Computed values

KC6 (space group P6/mmm), (0001) surface / r²SCAN / work function φ: 2.49 eV
Nb₃C₂N (101̄2) (space group P6₃/mmc) / r²SCAN / work function φ: 3.61 eV
TcMo₂Si (2 0 1) (space group P4₂/mmc) / r²SCAN / work function φ: 4.55 eV
Rh₂Sb (2 1 0) (space group Fm3̄m) / r²SCAN / work function φ: 4.65 eV
Ir₃LaB₂ (112̄2) (space group P6/mmm) / r²SCAN / work function φ: 3.56 eV
In₃Ac (1 1 0) (space group Pm3̄m) / PBEsol / work function φ: 3.62 eV
CuNiSi (112̄0) (space group P6₃/mmc), spin polarisation off / r²SCAN / work function φ: 4.99 eV
Cu₂Nb₃Ti₂ (1 1 2) (space group I4/mmm) / r²SCAN / work function φ: 4.21 eV
Ru₂NbTi (2 0 1) (space group Cmmm) / r²SCAN / work function φ: 4.49 eV
Mo₄TaN₃ (0001) (space group P6̄m2) / r²SCAN / work function φ: 5.42 eV
Sc2SnSbTe2 (space group P-4m2), (110) surface / r2SCAN+rVV10 / work function φ: 4.49 eV
GaIrSi₆ (011̄8) (space group R3̄m) / r²SCAN / work function φ: 4.56 eV
MoV₂ (101̄0) (space group P3̄m1) / r²SCAN / work function φ: 3.84 eV
MoScBC (0 1 0) (space group Cmcm) / PBEsol / work function φ: 2.75 eV
GaIrZrMg (112̄1) (space group P3̄) / r²SCAN / work function φ: 3.25 eV
AlTcSi (0 0 1) (space group P4/nmm) / r²SCAN / work function φ: 3.11 eV
Mg5Cd2Ga (space group I4/mcm), (101) surface / r²SCAN / work function φ: 3.84 eV
cubic perovskite barium ruthenate (1 1 0) (space group Pm3̄m) / r²SCAN / work function φ: 4.81 eV
Re₂MoTa (2 1 1) (space group Fm3̄m) / r²SCAN / work function φ: 4.27 eV
In₈PbO₈ (2 1 0) (space group Fm3̄m) / PBEsol / work function φ: 4.49 eV
Y₃SiSe₂ (0 0 1) (space group I4/mmm) / PBEsol / work function φ: 2.96 eV
Zn₉Cu₂Ba (1 1 0) (space group I4₁/amd) / r²SCAN / work function φ: 3.23 eV
ScTe (space group P4/nmm), (001) surface / r2SCAN+rVV10 / work function φ: 3.73 eV
GaTi3N2 (space group P63/mmc), (10-12) surface / r²SCAN / work function φ: 3.44 eV